| Compound | Symmetry | Case | Theory | Remark | Result |
|---|---|---|---|---|---|
| Ti2NbC | - | (100) film, about 10 Å thick (on the ordered crystal's own axes) | hybrid DFT (HSE06) | - | calculated band gap 0.0 eV |
| YScNi<sub>2</sub>Zn | Imm2, no. 44 | - | SOGGA | - | DOS within ~0.2 eV of E<sub>F</sub> 0.683 states/eV per atom |
| thortveitite-type indium disilicate | - | tungsten dopant on a silicon site, 1 of 6 replaced | DFT (r2SCAN) | doubtful | substitution energy E<sub>sub</sub> 5.2 eV |
| SnGe<sub>3</sub>Se<sub>3</sub>Te | Amm2, no. 38 | - | DFT (PBEsol) | - | cell volume per atom 24 Å³/atom |
| Nb3W | R-3m | - | DFT (PBEsol) | - | DOS within ~0.4 eV of E<sub>F</sub> 1.118 states/eV per atom |
| CaPt2Ga2 | I4/mmm | - | r2SCAN+rVV10 | - | DOS within ~0.2 eV of E<sub>F</sub> 0.409 states/eV per atom |
| Hf<sub>2</sub>CoAl<sub>8</sub> | Cmmm, no. 65 | indium dopant on an aluminum site (site 1 of 3), 1 of 24 replaced | SOGGA | - | DOS within ~0.4 eV of E<sub>F</sub> 0.379 states/eV per atom |
| CaTlSCl | R3m | - | optB88-vdW | - | lowest zone-centre optic mode frequency (negative when imaginary) 62.98 cm^-1 |
| ZrRuAu<sub>2</sub> | P4/mmm, no. 123 | - | WC | doubtful | DOS within ~0.4 eV of E<sub>F</sub> 0.244 states/eV per atom |
| Ca3Pd2Ag | P4/mmm | (110) surface, 5.0 Å film | HISS | doubtful: it includes the strain energy of another functional's geometry | surface energy γ 0.6 J m-2 |
| SnGe<sub>3</sub>Te<sub>4</sub> | R3m, no. 160 | - | DFT (r2SCAN) | - | lattice constant a 8.525 Å; unit-cell edge length c 11.34 Å |
| MgV<sub>2</sub>Rh<sub>3</sub> | P4/mmm, no. 123 | - | SG4 | - | DOS within ~0.2 eV of E<sub>F</sub> 1.136 states/eV per atom |